Simulation summary

Task: estimate the transition-state theory on HSE06-D3(BJ)//r2SCAN+rVV10 result for the reaction Hf(NMe2)4 → HfC8H24N4(H)* (in which the surface's O-H bond parts, with what it took from the surface in brackets; Hf(NMe2)4 = tetrakis(dimethylamido)hafnium) at a full inhibitor layer of pinacolborane (bound by HBpin + H* → BC6H12O2* + H2; 3.3 per nm²) on amorphous HfO2 with 6.7 OH/nm² (at a gas pressure of 10 Pa, in a 1.19 nm² simulation cell) (remark: not checked against measurements; a higher saddle may lie on the way; one patch of a glass that a learned potential made; with estimated vibrations).
Answer: Arrhenius parameter Ea for the rate constant from the adsorbed state at 250 °C 3.53 eV, decadic logarithm of the rate coefficient in s⁻¹ for reaction out of the adsorbed state at 250 °C -24.1, log10 of the reverse rate constant in s⁻¹ at 250 °C 5.0 and log10 of the one-way (forward) rate per site in s⁻¹ at 250 °C, with no reverse reaction -33.6

Q: What does transition-state theory on rev-vdW-DF2//r2SCAN+rVV10 give for the reaction Ru(EtCp)2 → C14H17Ru* + H* (by C-H scission; Ru(EtCp)2 = bis(ethylcyclopentadienyl)ruthenium) at a full inhibitor layer of butanoic acid (bound by nPrCOOH → C4H7O2* + ½ H2; 6.1 per nm²), less one molecule per cell, on bare Cu(111) (1.48 nm² cell, gas at 10 Pa) (remark: not checked against measurements; an unconfirmed saddle; the inhibitors move aside, over an unknown barrier; with estimated vibrations)?
A: The Arrhenius parameter Ea for the rate constant from the adsorbed state at 250 °C is 2.26 eV, the decadic logarithm of the rate coefficient in s⁻¹ for reaction out of the adsorbed state at 250 °C is -7.9, the log10 of the reverse rate constant in s⁻¹ at 250 °C is 9.9 and the base-10 logarithm of the reactive sticking coefficient, 250 °C is -22.7.

Task: estimate the transition-state theory on ωB97M-V//r2SCAN+rVV10 result for the reaction C10H23Si* + H2 → C10H24Si + H* at a full inhibitor layer of (dimethylamino)dimethyl(octyl)silane (bound by SiMe2(nOct)(NMe2) + H* → SiC10H23* + C2H7N; 2.8 per nm²) on amorphous SiO2 with 4.1 OH/nm² (at a gas pressure of 10 Pa, in a 1.45 nm² simulation cell) (remark: r2SCAN+rVV10 missed its lab check on layers' densities and losses; crowded by its periodic images; one patch of a glass that a learned potential made; the reference surface relaxed to a lower form; the slab has a lower form).
Answer: Arrhenius parameter Ea for the rate constant from the adsorbed state at 250 °C 2.58 eV, decadic logarithm of the rate coefficient in s⁻¹ for reaction out of the adsorbed state at 250 °C -13.9, log10 of the reverse rate constant in s⁻¹ at 250 °C -2.4 and base-10 logarithm of the reactive sticking coefficient, 250 °C -27.3

Q: What does transition-state theory on HSE06-D3(BJ)//r2SCAN+rVV10 give for the reaction RuCp2 → Ru(C5H5)* + C5H5* (RuCp2 = bis(cyclopentadienyl)ruthenium) on amorphous Al2O3 with 7.2 × 10¹⁴ F atoms/cm² (at a gas pressure of 10 Pa, in a 1.11 nm² simulation cell) (remark: r2SCAN+rVV10 missed its lab check on sticking probabilities; a lower path may exist; a structure isn't fully relaxed; one patch of a glass that a learned potential made; the slab has a lower form)?
A: The Arrhenius parameter Ea for the rate constant from the adsorbed state at 250 °C is 3.30 eV, the decadic logarithm of the rate coefficient in s⁻¹ for reaction out of the adsorbed state at 250 °C is -19.5, the log10 of the reverse rate constant in s⁻¹ at 250 °C is 7.9 and the log10 of the one-way (forward) rate per site in s⁻¹ at 250 °C, with no reverse reaction is -22.6.

Q: What does transition-state theory on r2SCAN+rVV10 give for the reaction CoCp2 → C10H9Co* + H* (by C-H scission; CoCp2 = bis(cyclopentadienyl)cobalt) at a full inhibitor layer of (dimethylamino)trimethylsilane (bound by SiMe3(NMe2) → SiC5H14N* + ½ H2; 1.9 per nm²) on Ru (0001), bare (at a gas pressure of 10 Pa, in a 1.57 nm² simulation cell) (remark: not checked against measurements; an unconfirmed saddle; the inhibitors move aside, over an unknown barrier; with estimated vibrations)?
A: The Arrhenius parameter Ea for the rate constant from the adsorbed state at 250 °C is 0.45 eV, the log10 A (s⁻¹), reaction from the adsorbed state, 250 °C is 11.7, the decadic logarithm of the rate coefficient in s⁻¹ for reaction out of the adsorbed state at 250 °C is 7.4, the log10 of the reverse rate constant in s⁻¹ at 250 °C is 5.6 and the base-10 logarithm of the reactive sticking coefficient, 250 °C is -4.0.

Q: What does transition-state theory on optB88-vdW//r2SCAN+rVV10 give for the reaction Ru(tmm)(CO)3 → Ru(tmm)(CO)2* + CO* (Ru(tmm)(CO)3 = tricarbonyl(trimethylenemethane)ruthenium) at a full inhibitor layer of pinacolborane (bound by HBpin → HBpin*; 2.2 per nm²), less one molecule per cell, on clean (100) surface of TiN (at a gas pressure of 10 Pa, in a 1.78 nm² simulation cell) (remark: not checked against measurements; an unconfirmed saddle; its electronic state is in doubt; the inhibitors move aside, over an unknown barrier; with estimated vibrations)?
A: The Arrhenius parameter Ea for the rate constant from the adsorbed state at 250 °C is 0.56 eV, the decadic logarithm of the rate coefficient in s⁻¹ for reaction out of the adsorbed state at 250 °C is 7.7, the log10 of the reverse rate constant in s⁻¹ at 250 °C is 3.8 and the log10 of the one-way (forward) rate per site in s⁻¹ at 250 °C, with no reverse reaction is 4.1.

Task: estimate the transition-state theory on optB88-vdW//r2SCAN+rVV10 result for the reaction Ru(tmm)(CO)3 → C7H5O3Ru* + H* (by C-H scission, on the surface's metal atoms; Ru(tmm)(CO)3 = tricarbonyl(trimethylenemethane)ruthenium) on W(110), with half a layer of O in threefold hollows (2×1) (1.13 nm² cell, gas at 10 Pa) (remark: r2SCAN+rVV10 missed its lab check on sticking probabilities; a bond of the adsorbed molecule is much longer than in the gas; a lower, reacted state exists; a structure isn't fully relaxed; the saddle may be that of another motion).
Answer: Arrhenius parameter Ea for the rate constant from the adsorbed state at 250 °C 0.85 eV and decadic logarithm of the rate coefficient in s⁻¹ for reaction out of the adsorbed state at 250 °C 6.5